First-principles data

| Formula | Symmetry | Functional | Electronic DOS at the Fermi energy [per eV per atom] |
|---|---|---|---|
| Hf2NiGe | P2_1/m, #11 | r2SCAN meta-GGA | 0.61 |
| Ta3W | Cm, #8 | r2SCAN meta-GGA | 0.99 |
| Au2InBi | Pmmn, #59 | r2SCAN meta-GGA | 0.35 |
| YPt2In5 | Immm | r2SCAN meta-GGA | 0.35 |
| Hf2ZrCu9 | R-3m | r2SCAN meta-GGA | 0.70 |
| ScCo2AlC | Cmcm, #63 | r2SCAN meta-GGA | 0.56 |
| Sr6IrCu | C2/m, #12 | r2SCAN+rVV10 | 0.67 |
| Y3NiAl3Sn2 | P-62m | r2SCAN meta-GGA | 0.53 |
| TiNb4Tc5 | P4/mmm, #123 | r2SCAN meta-GGA | 0.29 |
| La2ScPt4Sn3 | P-4m2, #115 | r2SCAN meta-GGA | 0.76 |
| LaScZn10 | Pmmm, #47 | r2SCAN meta-GGA | 0.33 |
| Ag2ZrIn | P4mm, #99 | r2SCAN meta-GGA | 0.58 |
| Ti4Cr2In3C3 | C2/c, #15 | r2SCAN meta-GGA | 0.40 |
| FeCuP | P4/nmm | r2SCAN meta-GGA | 0.20 |
| La3NiRu | Pmmn, #59 | r2SCAN meta-GGA | 0.83 |
| La3Sc2Sn3 | P6_3/mcm, #193 | r2SCAN meta-GGA | 0.57 |